Computed values

| crystal | space group | method | volume [Å^3/atom] |
|---|---|---|---|
| rhombohedral Ba10N5ClF4 | R-3m, rhombohedral | r2SCAN | 23.9 |